DFT results

VMnAl (space group I4mm); SCAN+rVV10; volume: 12.5 Å³ per atom